First-principles data

* ordered Hf0.5Zr0.5O2 (Pc, no. 7), complex formed by a La atom occupying a Hf lattice site and a Si atom occupying a Hf lattice site, polar orthorhombic phase, Hf and Zr in alternate (001) planes, charge 0, spin 1/2, about C1 symmetry, nucleus: O with 2 Hf at 2.07 to 2.12 Å and 1 Zr at 2.14 Å, 2.55 Å from the atom with the most spin: r2SCAN on HSE06 geometries (remark: a lower, rearranged state exists) eQV_zz/h at the ¹⁷O nucleus 1.29 MHz, spin-up minus spin-down electron count in the atom's Voronoi cell 0.067 electrons
* wurtzite AlN (P63mc), Mo on Al's site, net spin 4 μB at charge -1 and 5 μB at charge -2: HISS + one-dimensional multiphonon theory with HSE06 coupling (remark: such values missed their lab check badly, and real capture can be far faster) electron trapping cross-section at 300 K, direct multiphonon mechanism, trap charge -1 before capture 2.5e-17 cm²
* bare TiSi2 (001) substrate (C54 phase), surface Ti atom (bonded to 8 Si, and to F of the adsorbate; level with the adsorbate-free surface's top heavy atom) beside intact adsorbed SiF2, adsorbate coverage of 0.64 per nm²: RPBE ΔSCF on r2SCAN+rVV10 geometries (remark: its lab check passed, but had no case like this; the thin slab distorts; the surface is metastable, as it has a lower form; its calibration, in a metal, may not carry over; a bond of the surface opens) Ti 2p3/2 binding energy (referenced to the Fermi level, calibrated to one measured line) 454.02 eV
* clean Al(111), surface Al atom (bonded to 6 Al, and to Cl of the adsorbate; 0.3 Å above the adsorbate-free surface's top heavy atom) beside the adsorbed product of the step BCl3 → BCl2* + Cl*, adsorbate coverage of 0.91 per nm²: r2SCAN ΔSCF on r2SCAN+rVV10 geometries (remark: its lab check passed, but had no case like this; the product may have lower forms) Al 2p3/2 binding energy (referenced to the Fermi level, calibrated to one measured line) 73.03 eV, Al 2p3/2 core-level shift with respect to the substrate line 0.38 eV, initial-state contribution to the Al 2p3/2 core-level shift relative to the substrate peak 0.27 eV, core-hole screening contribution to the Al 2p3/2 BE shift relative to the substrate signal 0.11 eV
* C_Si near the interface of SiO2 on polar 4H-SiC faces, structure model 3, 1.6 Å into the 4H-SiC from interface 2, the C face, (000-1), of 4H-SiC against SiO2, at a site bonded to 4 C, Fermi level at the VBM of 4H-SiC, against graphite and Si: r²SCAN (remark: one site in one model; includes a wider rearrangement of the stack; not checked against measurements) ΔHf (q = -2) 7.41 eV
* surface reaction Al(CH3)2Cl2* + NiCl* ⟶ Al(CH3)Cl2* + Ni(CH3)Cl* on the Al-terminated NiAl(100) slab: r2SCAN+rVV10//rev-vdW-DF2 (remark: this method puts whole depositions too far uphill) energy of reaction with all species adsorbed separately -0.99 eV
* α-Al2O3 (R-3c), Ge on Al's site next to Hf on Al's site, charge +1, spin 1/2, about C3 symmetry, nucleus: Al with 6 O at 1.83 to 1.98 Å, 3.4 Å from the atom with the most spin, mean of 3 alike: PBEsol on HSE06 geometries (remark: this charge is never the stable one) ²⁷Al nuclear quadrupole coupling constant (NQCC) 2.76 MHz, spin-up minus spin-down electron count in the atom's Voronoi cell 0.003 electrons
* rhombohedral LaAlO3, complex formed by a N atom occupying an O lattice site and an O monovacancy, charge state -1: r²SCAN ⟨q_Bader⟩ over 2 O atoms at 3.6 Å from the defect centre -1.58 e, Q_La (Bader, single atom at r = 3.6 Å from the defect centre) 2.07 e, Q_O (Bader, single atom at r = 4.0 Å from the defect centre) -1.58 e
* α-cristobalite SiO2(101) with 4.9 single silanols per nm², loss peak (mostly the O-H stretch of hydrogen-bonded OH bonded to Si; the higher in wavenumber of 2 such) in the infrared difference spectrum (after less before, reacting groups only, field normal to the surface, 20 cm-1 line width) of the step Hf-O-H* + TiCl4 → Hf-O-TiCl3* + HCl (earlier: HfCl4 binds at O-H and loses Cl as HCl, then H2O replaces the grafted group's Cl with OH, releasing HCl (three times)), 1.6 nm² cell: r2SCAN+rVV10 (remark: such values missed their lab check in r2SCAN+rVV10; the product may have lower forms) harmonic wavenumber 3359 cm^-1
* gaseous W(CO)2, name: dicarbonyltungsten: binary-encounter-Bethe (BEB) theory on G0W0 levels//ωB97X-D3(BJ) (remark: not checked against measurements) total electron ionization cross section at 50 eV 13.1 Å², total electron ionization cross section at 70 eV 13.7 Å², total electron ionization cross section at 100 eV 13.3 Å², total electron ionization cross section at 200 eV 10.7 Å², total electron ionization cross section at 500 eV 6.40 Å², total electron ionization cross section at 1000 eV 3.91 Å²
* Mg lattice diffusion in face-centred cubic Ir: RPBE (remark: the same calculation in r2SCAN missed its lab check) ΔE_sub of Mg relative to the most stable Mg state there 0.00 eV, substitutional magnesium–iridium vacancy pair energy relative to the most stable magnesium state there 1.51 eV
* NH2NH adsorbed on a (211) rhodium surface already carrying 1.7 ethylcyclopentadienyl ligands per square nanometer, lateral cell area: 1.78 nm²: rev-vdW-DF2 shortest adsorbate-to-substrate N–Rh bond distance 2.05 Å, nitrogen–hydrogen bond length in the adsorbate 1.03 Å, d(N–N) in the adsorbate 1.43 Å
* ordered In0.5Al0.5P (P-4m2, no. 115), Co atom occupying an Al lattice site: r2SCAN with HSE06 band edges (remark: this method missed its lab check on levels) ZPL (e⁻ capture at q = 0) 1.74 eV, E_rel (e⁻ capture at q = 0) 0.18 eV, mean phonon energy ħω for electron capture at q = 0 34 meV, lower bound to the Huang-Rhys S factor for electron capture at a centre in charge state 0 5.4, classical electron capture barrier for charge state 0 3.37 eV, emission bandwidth at 300 K for electron capture by a center of charge 0 0.24 eV
* an N vacancy with added H near the interface of Si3N4 on the polar faces of GaN, 3.4 Å into the amorphous Si3N4 from interface 1, the Ga face, (0001), of GaN against Si3N4: HSE (remark: one site in one model; the defect moves or rebonds away from this site) integrated spin density in charge state 0 0.00 μ_B, H–Si bond length, the shortest bond of the H atom, in charge state 0 1.464 Å, atomic charge of H in the intrinsic atomic orbital basis, charge state 0 -0.16 e
* vacant O site near the interface of orthorhombic-phase Hf0.5Zr0.5O2(100) on amorphous Al2O3, 2.3 Å from interface 1 in a-Al2O3, coordinated by 3 Al: TASK (remark: one site in one model; a metastable level in HSE06; a lower structure may be missing; the same calculation in HSE06 missed its lab check) thermodynamic transition level (+2/+1) with respect to the valence band maximum of orthorhombic Hf0.5Zr0.5O2 4.11 eV
* Br/Si(100) at a coverage of 6.8 nm⁻² (substrate initially bare with p(2×2) buckled dimers), recoil ejection of SiBr from the surface, whole SiBr group kicked along the outward surface normal, 3 Si–Si bonds to the surface, group's Si atom 2.10 Å below the topmost atom, 1.18 nm² cell, 0 K: r²SCAN (remark: on a coarse k-mesh that may miss the band edges) calculated Eg (slab, before recoil) 1.52 eV